Calculated properties

B6 Ba2 F1 Na3 O12 (P6₃/m) by r2SCAN → average atomic basin volume of sodium from Bader analysis 8.5 Å3, average atomic basin volume of barium from Bader analysis 23.7 Å3, average atomic basin volume of boron from Bader analysis 1.6 Å3, average atomic basin volume of oxygen from Bader analysis 16.4 Å3, average atomic basin volume of fluorine from Bader analysis 15.7 Å3
Ni7 V1 (Fm3̄m) by r2SCAN → average atomic basin volume of vanadium from Bader analysis 9.2 Å3, average atomic basin volume of nickel from Bader analysis 10.9 Å3